First-principles data

Task: estimate the DFT (PBEsol) result for TiH2 (P4_2/mnm, tetragonal) (remark: doubtful).
Answer: c-axis Drude plasma frequency 2.219 eV and ρλ along the c-axis 26.11 10⁻¹⁶ Ω m²

Q: What does DFT (PBE) give for PtNi (P4/nmm, tetragonal) (constrained to the RuNi lattice)?
A: The c-axis Drude plasma frequency is 5.858 eV, the ⟨ρλ⟩ (orientational average) is 5.661 10⁻¹⁶ Ω m², the in-plane ρλ product is 5.319 10⁻¹⁶ Ω m² and the ρλ along the c-axis is 6.493 10⁻¹⁶ Ω m².

Q: What does DFT (PBEsol) give for VNb2CN2 (P-6m2, hexagonal) (constrained to the TaNb2CN2 lattice) (remark: doubtful)?
A: The c-axis Drude plasma frequency is 1.476 eV.

Task: estimate the DFT (PBE) result for CoAlNi2 (R3m, rhombohedral).
Answer: c-axis Drude plasma frequency 4.507 eV, ⟨ρλ⟩ (orientational average) 8.880 10⁻¹⁶ Ω m², in-plane ρλ product 7.867 10⁻¹⁶ Ω m² and ρλ along the c-axis 11.96 10⁻¹⁶ Ω m²

Task: estimate the DFT (PBE) result for AlCu (P6_3/mmc, hexagonal) (remark: doubtful).
Answer: c-axis Drude plasma frequency 8.497 eV

Q: What does DFT (PBE) give for CrMoC (P3m1) (on the lattice of HfMoC)?
A: The c-axis Drude plasma frequency is 3.031 eV, the ⟨ρλ⟩ (orientational average) is 11.54 10⁻¹⁶ Ω m², the in-plane ρλ product is 10.21 10⁻¹⁶ Ω m² and the ρλ along the c-axis is 15.58 10⁻¹⁶ Ω m².

Q: What does DFT (PBE) give for Co2NiCu (I4/mmm, tetragonal)?
A: The c-axis Drude plasma frequency is 6.068 eV, the ⟨ρλ⟩ (orientational average) is 6.630 10⁻¹⁶ Ω m², the in-plane ρλ product is 6.463 10⁻¹⁶ Ω m² and the ρλ along the c-axis is 6.991 10⁻¹⁶ Ω m².

Task: estimate the DFT (PBE) result for AlB2-type CrB2 (P6/mmm) (at 16 GPa).
Answer: c-axis Drude plasma frequency 6.322 eV, ⟨ρλ⟩ (orientational average) 6.099 10⁻¹⁶ Ω m², in-plane ρλ product 7.008 10⁻¹⁶ Ω m² and ρλ along the c-axis 4.843 10⁻¹⁶ Ω m²

Q: What does DFT (PBE) give for PtCoNi2 (R3m)?
A: The c-axis Drude plasma frequency is 5.029 eV, the ⟨ρλ⟩ (orientational average) is 5.907 10⁻¹⁶ Ω m², the in-plane ρλ product is 4.998 10⁻¹⁶ Ω m² and the ρλ along the c-axis is 9.284 10⁻¹⁶ Ω m².

Q: What does DFT (PBE) give for CoIr (P6_3/mmc, hexagonal) (remark: not the ground state)?
A: The c-axis Drude plasma frequency is 5.786 eV, the ⟨ρλ⟩ (orientational average) is 5.482 10⁻¹⁶ Ω m², the in-plane ρλ product is 5.823 10⁻¹⁶ Ω m² and the ρλ along the c-axis is 4.908 10⁻¹⁶ Ω m².

Q: What does DFT (PBEsol) give for RuNiCo2 (P4/mmm, tetragonal)?
A: The c-axis Drude plasma frequency is 6.165 eV, the ⟨ρλ⟩ (orientational average) is 4.839 10⁻¹⁶ Ω m², the in-plane ρλ product is 4.843 10⁻¹⁶ Ω m² and the ρλ along the c-axis is 4.831 10⁻¹⁶ Ω m².

Q: What does DFT (PBEsol) give for CaAl2Pb2 (P-3m1) (remark: doubtful)?
A: The c-axis Drude plasma frequency is 2.035 eV.